Computed values

PBE run on TiGaO₃ in R3c (remark: doubtful: it includes the strain energy of another functional's geometry) finished: excess enthalpy over a mechanical mixture of R3̄c Ga₂O₃ and R3̄c Ti₂O₃ = 113.0 meV per atom